Computed values

PBEsol at r2SCAN's lattice gives a vacancy of O next to interstitial H in cubic Y2O3 (space group Ia-3) (charge +1, C1 symmetry) (remark: the H fills the vacancy) an interatomic distance d_H–Y from the defect H, averaged over 3 adjacent Y atoms of 2.381 angstrom.